DFT results

Cd4BeTe5 (Imm2) by DFT-HSE06 => theoretical direct band gap 1.83 eV
HfTiN2 (P4/mmm) by DFT-r2SCAN => shear elastic modulus 182 GPa, Young's modulus 451 GPa
SnInAg5 (P2_1/m) by phonons alone in r2SCAN, at 300 K => electron MFP at 300 K 12.6 nm
ZnCuPr (Pnma) by DFT-r2SCAN => r2SCAN resistivity of a square wire of width 8 nm at 300 K, including any spin-orbit correction 89.7 μΩ-cm, electron Drude lifetime τD at T = 300 K from r2SCAN, with spin–orbit correction if any 6.6 fs, Ziman resistivity ρe-ph at T = 77 K (r²SCAN plus SOC correction, if any) 15.79 μΩ-cm, Drude plasma frequency from r2SCAN, SOC-corrected where applicable 3.14 eV, r2SCAN phonon-limited temperature coefficient of resistivity α at 300 K with any correction for spin-orbit coupling 0.344 % per K, ratio of the resistivity along the least conductive direction to that along the most conductive 1.25